Formula & Space group & Method & Density [g/cm³] & Energy above competing phases [meV/atom] & Cohesive energy [eV/atom] \\
\hline
triclinic Sr4O2(SO4)S & P1 & DFT-r2SCAN & 3.91 & 112 & 5.01 \\